{"compound": "KNa₂BN₂", "space_group": "I4/mmm", "method": "PET-OMAD-S (machine-learned potential)", "average volume per atom [Å³/atom]": 15}
{"compound": "Al₃B₅N₈", "space_group": "Cm", "system": "+2% [100] uniaxial strain, lateral dimensions fixed", "method": "optB88-vdW", "conduction-band effective mass [m₀]": 0.42}
{"compound": "PtNi2GeSi2", "space_group": "Pmm2", "system": "at 4 GPa", "method": "DFT-PBE", "theoretical E_gap [eV]": 0.0}
{"compound": "CdHgSTe", "space_group": "R3m", "system": "at 0.5 GPa", "method": "DFT (r2SCAN)", "average volume per atom [Å³/atom]": 30}
{"compound": "YLaAl₂O₆", "space_group": "P-3m1", "method": "DFT-PBEsol", "average volume per atom [Å³/atom]": 12}
{"compound": "beta-InSe", "method": "SevenNet-0+D3(BJ) (machine-learned potential)", "second-order elastic constant C44 [GPa]": 3.11, "isotropic Poisson ratio (VRH)": 0.377}
{"compound": "RbK₂Mn₂F₇", "space_group": "I4/mmm", "system": "(001)-plane biaxial strain: +1.5%", "method": "MACE-MPA-0 (machine-learned potential)", "remark": "not the ground state", "lowest zone-center optical phonon frequency (negative if imaginary) [cm^-1]": 57.28}
{"compound": "LiCoOSe", "space_group": "R3m", "method": "DFT-PBEsol", "remark": "doubtful", "static k value": 20}